crystal	space group	system	experiment	method	remark	result
rhombohedral CsKH2	R3m	-	-	optB88-vdW	without LO-TO splitting	highest optical phonon frequency at Γ 775 cm-1
tetragonal LaPd2GeSi	I4mm	at the lattice parameters of LaCu2GeSi	-	SevenNet-l3i5 (machine-learned potential)	-	minimum optical phonon frequency ω_min at the Γ point (imaginary modes negative) 98.19 cm-1
tetragonal BaPtGaSn2	I4mm	-	-	r²SCAN+SOC	-	cell volume per atom 25.2 A^3/atom
monoclinic SbTe5	P2/m	(001) biaxial strain, ε = +2%	-	DFT-PBEsol	without LO-TO splitting	highest optical phonon frequency at Γ 143 cm-1
rhombohedral Si5C2Ge2Sn	R3m	-	-	PET-MAD-S 1.6 (machine-learned potential)	without LO-TO splitting	highest optical phonon frequency at Γ 755 cm-1
triclinic In4Bi3SbS4	P1	-	-	r²SCAN+rVV10	-	E_form -0.47 eV/atom
cubic potassium	Im-3m	(001) biaxial strain, ε = +2%	unstrained K (Im-3m): density 860 kg/m³ (at STP)	DFT-r2SCAN	-	volumetric mass density 0.838 g/cc; mean nearest-neighbour distance 4.653 Å; shortest K nearest-neighbour distance 4.653 Å; distance from K to its farthest first-shell neighbor 4.653 Å; perpendicular strain ε_⊥ along the (001) normal -2.603 %
tetragonal CaMgAu2	P4/mmm	[100], [001] shear strain component = +1.2%	-	DFT-HSE06	-	minimum optical phonon frequency ω_min at the Γ point (imaginary modes negative) 58.27 cm-1
orthorhombic NbVO5	Ama2	(001) biaxial strain, ε = +1.2%	-	DFT-r2SCAN	-	ε_∞ (isotropic average) 3.408; static refractive index n(0) averaged over directions 1.846
trigonal BaCo2F6	P-31m	+2.4% strain applied along the [11-20] axis	-	MACE-MPA-0 (machine-learned potential)	-	energy relative to the unstrained structure 1.371 meV/atom; σ (uniaxial, tension positive) 1.113 GPa
LiVF6	C2/m	-	-	DFT-r2SCAN	-	cell volume per atom 12.6 A^3/atom
AgCdGaSe3	Cm	on the lattice of AgCdInSe3	-	DFT-r2SCAN	-	mean nearest-neighbour distance 2.534 Å; avg. NN distance at the Ga site (4 neighbors) 2.502 Å
SiO2	Ibam	-3.6% uniaxial strain along [100]	unstrained SiO2 (amorphous): band gap 8.8 eV (photoconductivity threshold taken as the gap)	DFT-HSE06	-	calculated band gap 7.72 eV
BaSeI	Immm	on the lattice of BaTeI	-	TPSS	-	calculated lowest direct band-gap energy E_dir 2.294 eV
rhombohedral NbMoCN	R3m	-	-	TM	-	N(E) within ~0.2 eV of E_F 0.384 states/eV per atom; Fermi-surface average of v_F 5.210 10⁵ m/s
tetragonal TiCrN2	P4/mmm	-	-	DFT-PBEsol	-	cell volume per atom 8.9 A^3/atom